LuO4Sb (Cmmm, #65)
functional: LDA
formation energy: -2.67 eV per atom

orthorhombic copper germanium selenide
functional: PET-MAD-S 1.6 (machine-learned potential)
formation energy: -0.29 eV per atom
experiment: formation enthalpy -174.5 kJ/mol (298 K, EMF)

Ca3MgO4 (P-43m, #215)
functional: HSE06
formation energy: -2.71 eV per atom

AlB3PAs3 (Pm)
functional: SCAN
remark: doubtful: it includes the strain energy of another functional's geometry
formation energy: -0.05 eV per atom